Calculated properties

Within r2SCAN meta-GGA, YNi2P2 (I4/mmm) is found to have a shortest Ni–P distance of 2.26 Å and a shortest Y–P distance of 2.97 Å.
Within r2SCAN+rVV10, orthorhombic CaYAgTe2Se (Cmcm) is found to have a specific isochoric heat capacity cv at T = 298 K of 0.255 J g⁻¹ K⁻¹.
Within r2SCAN meta-GGA, tetragonal SrAu2O4 (I4_1/a) (remark: without LO-TO splitting) is found to have a maximum zone-center phonon frequency (no LO-TO splitting) of 624 cm⁻¹.
Within r2SCAN and r2SCAN+rVV10, cubic Tl3TaS4 (I-43m) is found to have a highest infrared-active longitudinal optical mode frequency of 419 cm⁻¹.
Within r2SCAN + SOC, conduction electrons in high-pressure clinoenstatite (magnesium metasilicate) (C2/c) is found to have a 600 K Seebeck coefficient when doped to 1e+18 carriers per cubic centimeter of -474 μV K⁻¹, a 600 K Seebeck coefficient when doped to 1e+19 carriers per cubic centimeter of -279 μV K⁻¹ and a 600 K Seebeck coefficient when doped to 1e+20 carriers per cubic centimeter of -110 μV K⁻¹.
Within r2SCAN meta-GGA, Ba2AgTaO6 (Fm-3m) is found to have a maximum phonon frequency of 777 cm⁻¹, a centroid of the phonon DOS of 271 cm⁻¹, a Debye temperature ΘD based on the mean phonon frequency ⟨ω⟩ of 519 K, a largest frequency gap in the phonon band structure of 89 cm⁻¹, a zero-point energy of 50.3 meV per atom and a specific isochoric heat capacity cv at T = 298 K of 0.319 J g⁻¹ K⁻¹.
orthorhombic SrYAgSe2S (Cmcm) (temp. 600 K) was studied in r2SCAN meta-GGA, where its phonon thermal conductivity (κph) equals 0.79 W/mK, its isotopically pure lattice thermal conductivity equals 0.79 W/mK, its κph with boundary scattering for 100 nm grains equals 0.69 W/mK, its phonon thermal diffusivity equals 0.48 mm²/s, its ρc_v equals 1.66 MJ/(m³ K) and its heat-capacity-weighted mean anharmonic linewidth relative to frequency (%) equals 6.6.
Within r2SCAN and r2SCAN+rVV10, defect chalcopyrite cadmium aluminum selenide (I-4) is found to have a maximum Pockels coefficient r_max of 3.03 pm/V, a largest product of the cubed refractive index and the Pockels coefficient of 40.2 pm/V and a maximum electro-optic figure of merit n³r/ε (ε along the field) of 4.77 pm/V.
Within r2SCAN meta-GGA, hexagonal HfPdGa (P-62c) is found to have a ħω_ph at 50% of cumulative ρ(77 K) of 6.2 meV.
triclinic Hf3ZrO8 (P-1) was studied in r2SCAN meta-GGA, where its fixed-lattice dE_VBM/dT at 300 K equals 0.35 meV/K, its fixed-lattice zero-point renormalisation of the valence band edge equals 263 meV and its valence band edge shift at 300 K (fixed lattice) equals 319 meV.
olivine-type calcium thiosilicate (temp. 300 K) was studied in r2SCAN meta-GGA, where its phonon thermal conductivity (κph) equals 3.9 W/mK, its isotopically pure lattice thermal conductivity equals 3.9 W/mK, its κph with boundary scattering for 100 nm grains equals 2.7 W/mK, its phonon thermal diffusivity equals 2.6 mm²/s, its ρc_v equals 1.47 MJ/(m³ K) and its heat-capacity-weighted mean anharmonic linewidth relative to frequency (%) equals 1.4.
orthorhombic Cd3TeSe2 (Fdd2) (temp. 300 K) was studied in r2SCAN+rVV10, where its frequency ω at which the normalized cumulative κL of 100 nm grains reaches 50% equals 29 cm⁻¹ and its frequency ω at which the normalized cumulative κL of 100 nm grains reaches 90% equals 88 cm⁻¹.